Simulation summary

According to TASK, the barium magnesium oxide BaMg3O4 (Pm-3m, no. 221) (remark: doubtful) has a hole mass (harmonic mean over directions) of 0.616 m_e.